Task: estimate the r2SCAN result for InSb2O4Br in #123.
Answer: shortest Sb–O bond length 2.15 angstrom, shortest In–O bond length 2.30 angstrom and shortest Sb–Br bond length 3.40 angstrom